Computed values

[PBEsol] orthorhombic AuNb [Cmme, #67] (remark: without LO-TO splitting): maximum zone-center phonon frequency (no LO-TO splitting) = 241 1/cm
[PBEsol] Ca7MgSeSTe6 [Pm]: hole effective mass (harmonic mean over directions) = 0.366 m_0, Hill shear modulus = 7.40 GPa, isotropic Young's modulus in the Voigt–Reuss–Hill (VRH) scheme = 20.65 GPa, Γ-point frequency of the computational cell's topmost phonon branch = 276.7 1/cm, polycrystalline Poisson's ratio ν (Hill average) = 0.395, vL (polycrystal) = 3.507 km s⁻¹
[LDA] monoclinic CoTe5 [P2/m, #10], under 3 GPa pressure (remark: without LO-TO splitting): maximum zone-center phonon frequency (no LO-TO splitting) = 249 1/cm
[r2SCAN] hexagonal Pd2La2SiAs [P-6m2, #187], under 2 GPa pressure (remark: without LO-TO splitting): maximum zone-center phonon frequency (no LO-TO splitting) = 291 1/cm